Computed values

Formula & System & Method & Harmonic wavenumber (intensity-weighted mean) [cm-1] & Harmonic wavenumber with D in place of H [cm-1] \\
\hline
Si(111) covered with hydrogen except at the reacting site & band of the bend of SiH bonded to three Si (4 modes per cell) beside the reacting site before the step SiH2Cl2(g) → SiHCl2* + H* (at two neighbouring top atoms (bare Si and bare Si)), lateral cell size 1.2 nm² & r²SCAN+rVV10 & 628 & 469 \\